Calculated properties

Formula; Symmetry; System; Theory; Remark; Result
(001)-oriented chalcopyrite MgGeAs2 surface; -; terminated by a half layer of As, with MgGe beneath, from the bulk band edges; HSE; -; EA 3.97 eV
β-Si3N4; -; pair made of a Si antisite on the N site and Al on the Si site; HSE; -; "net spin moment at charge +2 0 μ_B; net spin moment at charge 0 0 μ_B; net spin moment at charge -2 0 μ_B"
ThAuSi; P-6m2; (0001) surface, ending in half a plane of Th over AuSi; r²SCAN; -; average surface stress (fxx + fyy)/2 (positive in tension) -0.3 N/m
Sr2Bi2Te5; P-3m1, no. 164; -; r²SCAN+rVV10; -; "monolayer electron affinity χ 4.43 eV; layer thickness d (between outermost atomic centres) 15.30 angstrom; single-layer strain on separation from the parent crystal -0.4 %; basal spacing of the crystal 18.15 angstrom; distance of closest approach between atoms of different layers 3.91 angstrom"
Li2FeF5; C2/c, no. 15; neutral Li monovacancy, Li-rich limit; r²SCAN+U; -; change in total magnetization 1 μ_B
(010)-oriented LiCaGaN2 surface; P2_1/c, no. 14; LiN-terminated, with CaGaN beneath; r²SCAN; -; "energy separation of unfilled surface states below the conduction-band bottom 0.89 eV; average surface stress (fxx + fyy)/2 (positive in tension) 0.4 N/m"
BiCdS2Br; C2/m; self-trapped hole; r²SCAN; no self-trapped carrier was found; energy gain upon self-trapping 0.00 eV
MgHg3S4; P-43m, no. 215; Hg antisite on the Mg site; HSE; further charges may be stable; "(2+/0) defect level above the top of the valence band 0.19 eV; (2+/0) defect level below the bottom of the conduction band 1.17 eV"